First-principles data

Task: estimate the rev-vdW-DF2 result for CH2CHCHCHO adsorbed on Ir(211).
Answer: smallest bond length between C of the adsorbate and Ir of the surface 2.13 Å, smallest bond length between O of the adsorbate and Ir of the surface 2.02 Å, longest C-C bond length in the adsorbate 1.45 Å and length of the C–O bond in the adsorbed state 1.34 Å